Calculated properties

r²SCAN run on (010) Sr3Bi4 surface (Cmcm, orthorhombic) finished: work function Φ = 3.8 eV
r²SCAN run on Zr6FeGa2 (P-62m, hexagonal) finished: magnetic moment = 0.0 μ_B/atom
r²SCAN run on Ca2Pd9As3 (C2/c, monoclinic), Mn interstitial (Mn_i) (remark: with the framework broken) finished: binding energy (BE) of one additional Mn atom = -0.36 eV
r²SCAN run on Y3MgAl2 (P-3m1) finished: magnetic moment = 0.0 μ_B/atom
the study of a defect (r2SCAN+rVV10, against HSE06's band edges) run on Cu2InAlTe4 (I-4), Mn on In's site finished: mid-gap defect formation energy in the most favourable chemical-potential limit = -0.22 eV
r2SCAN+rVV10 run on RbIr2Sb2 (I4/mmm, tetragonal) finished: incompressibility = 50 GPa
a hydrogen-like model (on r2SCAN+rVV10's band mass) run on InAl2As3 (Cc), Cd on In's site (remark: a hydrogen-like estimate) finished: defect acceptor level above the valence band edge = 0.04 eV, ionisation energy of the defect's deepest level with respect to the closer band edge = 0.04 eV
r²SCAN run on NiAsO3 (P1, triclinic) finished: enthalpy of formation = -1.2 eV/atom
r²SCAN run on (101) Sc2SnO2 surface (I4/mmm, tetragonal) finished: surface energy σ = 0.8 J/m²
r²SCAN run on beta-CsBiS2 finished: magnetic moment = 0.0 μ_B/atom
RPBE run on (111) Fe2Al3Si surface (Fd-3m, cubic) finished: ΔE_O (RPBE) = -1.416 eV
r2SCAN+rVV10 run on Er2SnI2 (R-3m, rhombohedral) (remark: 4f moments left out) finished: magnetic moment = 0.0 μ_B/atom
r²SCAN run on RbGaO2 (Pbca, orthorhombic) finished: volumetric mass density = 4.80 g cm⁻³, formation energy with respect to competing phases = -84 meV atom⁻¹, cohesive energy of the solid = 4.33 eV/atom
r²SCAN run on nickeline (NiAs) (P63/mmc), (11-24) surface, no spin finished: surface energy σ = 1.0 J/m²
r²SCAN run on Zr6N5 (C2/m, monoclinic), S interstitial (S_i) finished: binding energy (BE) of one additional S atom = 1.24 eV, effective volume of one added sulfur atom = 11.8 Å³, Δμ_tot of the cell upon incorporation of a single S atom = 0.00 μB
r²SCAN run on Zr2Mn3Ni (R-3m), (10-11) surface finished: surface energy σ = 1.9 J/m²